DFT results

CaPb3Br8 (R-3m); r²SCAN with spin–orbit coupling; spin-orbit-induced spin splitting in the valence band: 0.00 meV; linear-in-k valence-band spin-splitting parameter: 0.00 eV Å; magnitude of the conduction-band spin splitting: 0.00 meV; spin-splitting coefficient α for conduction electrons: 0.00 eV Å
NaSnN (P63mc); r²SCAN with spin–orbit coupling; spin-orbit-induced spin splitting in the valence band: 29 meV; magnitude of the conduction-band spin splitting: 0.00 meV; spin-splitting coefficient α for conduction electrons: 0.17 eV Å
C8H12N12 (P21/c); r²SCAN with spin–orbit coupling; spin-orbit-induced spin splitting in the valence band: 0.00 meV; linear-in-k valence-band spin-splitting parameter: 0.00 eV Å; magnitude of the conduction-band spin splitting: 0.00 meV; spin-splitting coefficient α for conduction electrons: 0.00 eV Å
Ba2IrTaO6 (Fm-3m); r²SCAN with spin–orbit coupling; spin-orbit-induced spin splitting in the valence band: 0.00 meV; linear-in-k valence-band spin-splitting parameter: 0.00 eV Å; magnitude of the conduction-band spin splitting: 0.00 meV; spin-splitting coefficient α for conduction electrons: 0.00 eV Å
AgPb2PaS5 (Cmc21); r²SCAN with spin–orbit coupling; spin-orbit-induced spin splitting in the valence band: 3 meV; magnitude of the conduction-band spin splitting: 24 meV; spin-splitting coefficient α for conduction electrons: 0.19 eV Å
C16H22Cl6F2N2Sn (P-1); r²SCAN with spin–orbit coupling; spin-orbit-induced spin splitting in the valence band: 0.00 meV; linear-in-k valence-band spin-splitting parameter: 0.00 eV Å; magnitude of the conduction-band spin splitting: 0.00 meV; spin-splitting coefficient α for conduction electrons: 0.00 eV Å
C8H22I6N2 (P-1); r²SCAN with spin–orbit coupling; spin-orbit-induced spin splitting in the valence band: 0.00 meV; linear-in-k valence-band spin-splitting parameter: 0.00 eV Å; magnitude of the conduction-band spin splitting: 0.00 meV; spin-splitting coefficient α for conduction electrons: 0.00 eV Å
CaGeO3 wollastonite; r²SCAN with spin–orbit coupling; spin-orbit-induced spin splitting in the valence band: 0.00 meV; linear-in-k valence-band spin-splitting parameter: 0.00 eV Å; magnitude of the conduction-band spin splitting: 0.00 meV; spin-splitting coefficient α for conduction electrons: 0.00 eV Å
chalcopyrite AgAlS2 (I-42d); r²SCAN with spin–orbit coupling; spin-orbit-induced spin splitting in the valence band: 6 meV; magnitude of the conduction-band spin splitting: 0.00 meV
Ba(SeH)F (Amm2); r²SCAN with spin–orbit coupling; spin-orbit-induced spin splitting in the valence band: 0.00 meV; linear-in-k valence-band spin-splitting parameter: 0.05 eV Å; magnitude of the conduction-band spin splitting: 0.00 meV; spin-splitting coefficient α for conduction electrons: 0.17 eV Å
Sr3Y2UP6 (C2/m); r²SCAN with spin–orbit coupling; spin-orbit-induced spin splitting in the valence band: 0.00 meV; linear-in-k valence-band spin-splitting parameter: 0.00 eV Å; magnitude of the conduction-band spin splitting: 0.00 meV; spin-splitting coefficient α for conduction electrons: 0.00 eV Å
K2SbBr5 (C2); r²SCAN with spin–orbit coupling; spin-orbit-induced spin splitting in the valence band: 3 meV; linear-in-k valence-band spin-splitting parameter: 0.10 eV Å; magnitude of the conduction-band spin splitting: 2 meV
Na4MgH6 (Cc); r²SCAN with spin–orbit coupling; spin-orbit-induced spin splitting in the valence band: 0.00 meV; magnitude of the conduction-band spin splitting: 0.00 meV
LiScPdGe (F-43m); r²SCAN with spin–orbit coupling; spin-orbit-induced spin splitting in the valence band: 7 meV; magnitude of the conduction-band spin splitting: 0.00 meV
Na8CeO6 (R-3); r²SCAN with spin–orbit coupling; spin-orbit-induced spin splitting in the valence band: 0.00 meV; linear-in-k valence-band spin-splitting parameter: 0.00 eV Å; magnitude of the conduction-band spin splitting: 0.00 meV; spin-splitting coefficient α for conduction electrons: 0.00 eV Å
Rb2VTe2S (P-1); r²SCAN with spin–orbit coupling; spin-orbit-induced spin splitting in the valence band: 0.00 meV; linear-in-k valence-band spin-splitting parameter: 0.00 eV Å; magnitude of the conduction-band spin splitting: 0.00 meV; spin-splitting coefficient α for conduction electrons: 0.00 eV Å
IrSbP (P21/c); r²SCAN with spin–orbit coupling; spin-orbit-induced spin splitting in the valence band: 0.00 meV; linear-in-k valence-band spin-splitting parameter: 0.00 eV Å; magnitude of the conduction-band spin splitting: 0.00 meV; spin-splitting coefficient α for conduction electrons: 0.00 eV Å
GaSnBr3 (R3c); r²SCAN with spin–orbit coupling; spin-orbit-induced spin splitting in the valence band: 0.00 meV; magnitude of the conduction-band spin splitting: 60 meV
HgB12H12 (C2/c); r²SCAN with spin–orbit coupling; spin-orbit-induced spin splitting in the valence band: 0.00 meV; linear-in-k valence-band spin-splitting parameter: 0.00 eV Å; magnitude of the conduction-band spin splitting: 0.00 meV; spin-splitting coefficient α for conduction electrons: 0.00 eV Å
KBeAlH6 (P312); r²SCAN with spin–orbit coupling; spin-orbit-induced spin splitting in the valence band: 4 meV; linear-in-k valence-band spin-splitting parameter: 0.13 eV Å; magnitude of the conduction-band spin splitting: 0.00 meV
Cs3La2YO6 (C2/m); r²SCAN with spin–orbit coupling; spin-orbit-induced spin splitting in the valence band: 0.00 meV; linear-in-k valence-band spin-splitting parameter: 0.00 eV Å; magnitude of the conduction-band spin splitting: 0.00 meV; spin-splitting coefficient α for conduction electrons: 0.00 eV Å
AgPH2Se4 (P1); r²SCAN with spin–orbit coupling; spin-orbit-induced spin splitting in the valence band: 24 meV; linear-in-k valence-band spin-splitting parameter: 0.20 eV Å; magnitude of the conduction-band spin splitting: 10 meV
Ca3La3(BO3)5 (P63mc); r²SCAN with spin–orbit coupling; spin-orbit-induced spin splitting in the valence band: 0.00 meV; magnitude of the conduction-band spin splitting: 0.00 meV
SrLaInO4 (Pca21); r²SCAN with spin–orbit coupling; spin-orbit-induced spin splitting in the valence band: 0.00 meV; magnitude of the conduction-band spin splitting: 0.00 meV